Calculated properties

- lanthanum nickel phosphide LaNiP (#194): r2SCAN plasma frequency ω_p 2.35 eV, root-mean-square Fermi velocity 2.85 ×10⁵ m/s, ρ·λ 27.7 ×10⁻¹⁶ Ω m², minimum unscreened plasma frequency 1.32 eV, maximum Drude plasma frequency 2.72 eV, ρ_0λ along the best axis 21.2 ×10⁻¹⁶ Ω m²
- LaSc₄Pd₅ intermetallic (#123): r2SCAN plasma frequency ω_p 4.76 eV, root-mean-square Fermi velocity 5.57 ×10⁵ m/s, ρ·λ 12.5 ×10⁻¹⁶ Ω m², minimum unscreened plasma frequency 2.44 eV, maximum Drude plasma frequency 5.57 eV, ρ_0λ along the best axis 9.30 ×10⁻¹⁶ Ω m²